SnO2:Se (P42/mnm, 3.12% of the O sublattice, [Se] = 1.7×10²¹ cm⁻³), periodic array of neutral dopants, at the undoped r2SCAN lattice, site symmetry m by DFT (r2SCAN) (remark: not checked against measurements; another form is close in energy, and other methods may prefer it) -> mean nearest-neighbour distance of selenium 2.410 angstrom, smallest first-neighbour distance around selenium 2.383 angstrom, longest bond length around Se 2.423 angstrom, distance of Se from the ideal lattice position 0.63 angstrom, average first-nearest-neighbor (1NN) distance at the host site prior to substitution 2.064 angstrom, mean lattice strain Δa/a on cell relaxation 0.949 %